{"compound": "monoclinic Ga2O3", "system": "Al on the Ga site complexed with Zn on the Ga site, charge -1, on the Ga site with 6 O at 1.94 to 2.07 Å, atom: Zn with 6 O at 1.99 to 2.23 Å, part of the defect", "method": "PBEsol ΔSCF on r2SCAN geometries", "remark": "such values missed their lab check, which had only other elements", "core-level Zn 2p binding-energy shift (relative to Zn on Ga's site at charge -1) [eV]": 0.04}
{"compound": "amorphous Al2O3 film on amorphous In3GaZn2O8", "system": "Zn atom (bonded to 4 O at 1.90 to 2.02 Å; 3.4 Å from the defect's centre; 1.9 Å into the amorphous In3GaZn2O8 from the interface) at an O vacancy with added 2 H (charge +4; 2.3 Å into the amorphous In3GaZn2O8 from the interface) in a stack", "method": "HSE06 ΔSCF", "remark": "atoms' shifts narrowly missed their lab check; one small model of the interface; includes a wider rearrangement of the stack; an unsure alignment; the passivant doesn't stay bonded at the defect; the defect has rebonded away from its first site", "core-level Zn 2p binding-energy shift (relative to the same atom without the defect) [eV]": 0.15}
{"compound": "amorphous In-Zn oxide (In:Zn = 1:1)", "system": "Zn atom (neighbours O at 1.95, 1.98, 2.00 and 2.07 Å; nearest metal Zn at 2.68 Å; 2.52 Å from the defect) at interstitial H (charge +1; as a hydroxyl; nearest metals Zn at 2.5 Å, Zn at 2.6 Å, Zn at 2.6 Å, In at 2.6 Å and In at 2.8 Å)", "method": "r2SCAN ΔSCF", "remark": "not checked against measurements; a learned potential made the glass; without the cell's charged background, about 0.2 eV higher per unit of positive charge", "core-level Zn 2p binding-energy shift (relative to its element's mean in the defect-free film) [eV]": 0.47}
{"compound": "a-InGaZnO4 (cooling rate 3 K/ps)", "system": "nearest metal to an H on metal at an O vacancy holding one H (charge +1)", "method": "HSE06 ΔSCF on r2SCAN geometries", "remark": "not checked against measurements; a learned potential made the glass; without the cell's charged background, about 0.2 eV higher per unit of positive charge; some sites include a lasting rearrangement of the glass", "core-level Zn 2p binding-energy shift (relative to its element's mean in the defect-free film, mean over 9 sites where that is Zn) [eV]": 0.29, "core-level Zn 2p binding-energy shift (relative to its element's mean in the defect-free film, lowest of 9 sites where that is Zn) [eV]": -0.12, "core-level Zn 2p binding-energy shift (relative to its element's mean in the defect-free film, highest of 9 sites where that is Zn) [eV]": 0.73}
{"compound": "amorphous oxide with a metal composition of In:Ga:Zn = 2:1:2", "system": "Zn atom (neighbours O at 1.89, 1.92, 2.01 and 2.05 Å; nearest metal In at 2.87 Å), quenched sample no. 6, free of defects", "method": "r2SCAN ΔSCF", "remark": "not checked against measurements; a learned potential made the glass", "core-level Zn 2p binding-energy shift (relative to its element's mean in the defect-free film) [eV]": -0.01}
{"compound": "amorphous oxide with a metal composition of In:Ga:Zn = 2:3:1", "system": "Zn atom (neighbours O at 1.85, 1.93 and 2.28 Å; H at 1.64 Å; nearest metal Zn at 2.63 Å; 1.64 Å from the defect) at an O vacancy holding one H (charge -1; as H on metal; the missing O was bonded to 1 In, 1 Ga and 2 Zn; nearest metals Zn at 1.8 Å, Zn at 1.9 Å, Ga at 2.1 Å, In at 2.4 Å and In at 3.4 Å)", "method": "r2SCAN ΔSCF", "remark": "not checked against measurements; a learned potential made the glass; metals trap two of the electrons, and in HSE06 such forms are almost never as stable as charge +1; without the cell's charged background, about 0.2 eV higher per unit of positive charge", "core-level Zn 2p binding-energy shift (relative to its element's mean in the defect-free film) [eV]": 0.31}
{"compound": "non-crystalline Ga-Zn oxide of metal composition Ga:Zn = 1:5", "system": "Zn atom (neighbours O at 1.90, 1.92, 2.00 and 2.19 Å; nearest metal Ga at 3.06 Å; 2.63 Å from the defect) at interstitial H (charge +1; as a hydroxyl; nearest metals Zn at 2.4 Å, Ga at 2.5 Å, Zn at 2.6 Å, Ga at 2.6 Å and Zn at 2.8 Å)", "method": "r2SCAN ΔSCF", "remark": "not checked against measurements; a learned potential made the glass; without the cell's charged background, about 0.2 eV higher per unit of positive charge", "core-level Zn 2p binding-energy shift (relative to its element's mean in the defect-free film) [eV]": 0.48}
{"compound": "non-crystalline In-Zn oxide of metal composition In:Zn = 1:3", "system": "Zn atom (neighbours O at 1.86, 1.94, 1.97 and 2.06 Å; nearest metal In at 2.96 Å; 2.44 Å from the defect) at interstitial H (charge +1; as a hydroxyl; nearest metals Zn at 2.4 Å, Zn at 2.4 Å, Zn at 2.6 Å, Zn at 2.6 Å and In at 2.6 Å)", "method": "HSE06 ΔSCF on r2SCAN geometries", "remark": "not checked against measurements; a learned potential made the glass; without the cell's charged background, about 0.2 eV higher per unit of positive charge", "core-level Zn 2p binding-energy shift (relative to its element's mean in the defect-free film) [eV]": 0.15}